Q: What does B3LYP-D4/C-PCM give for the second intermediate in the aqueous cleavage of the Sn-O bond of Sn(OH)2F-OSn(OH)3 (a cluster model of SnO2) by HF2⁻ (3 further explicit waters, etchant at 1 mol/L, a path on which the metal first binds the new group; at this point: with the bond whole and a new group other than water on the metal)?
A: The Sn-O distance (bond to the leaving group) is 2.129 Å.

Task: estimate the RPBE on rescaled r²SCAN geometries result for the N-O pair (interstitial N and interstitial O) in RuAl [Pm-3m] (CsCl type structure, 108-site supercell, 4.22 Å apart, sharing 1 host neighbour, N beside 2 Al and 4 Ru, O beside 2 Al and 3 Ru) (remark: not checked against measurements; the interaction reaches far, so further shells and periodic images may matter).
Answer: binding energy (positive if they attract) -0.088 eV

Task: estimate the r²SCAN with semicore states result for an O atom (bonded to 1 In and 3 Zn at 1.91 to 2.06 Å) in amorphous In-Ga-Zn oxide (In:Ga:Zn = 2:1:2) (defect-free, quenched sample 6) (remark: such values missed their lab check; a learned potential made the glass).
Answer: quadrupole coupling C_Q of ¹⁷O 2.85 MHz

Task: estimate the r²SCAN on HSE06 geometries result for Si on Hf's site next to Ta on Hf's site in monoclinic HfO2 [P21/c] (charge 0, spin 1/2, about C1 symmetry, nucleus: Ta with 7 O at 1.97 to 2.24 Å, part of the defect, 4.0 Å from the atom with the most spin) (remark: transition-metal guests' couplings missed their lab check; the isotropic part lacks core polarization; in a test radical the isotropic part was over 25% off the all-electron value).
Answer: axial ¹⁸¹Ta hyperfine coupling b (A∥ = a + 2b) 1.31 MHz